Computed values

1. CrPt (#123), (101) facet, t<sub>film</sub> = 6.5 Å: MACE-MPA-0 (machine-learned potential) (remark: not the ground state) surface energy 1.7 J/m2
2. Sr<sub>2</sub>Au<sub>2</sub>Bi (#65), (110) facet, t<sub>film</sub> = 9.0 Å: HSE (remark: doubtful: it includes the strain energy of another functional's geometry) surface energy 0.8 J/m2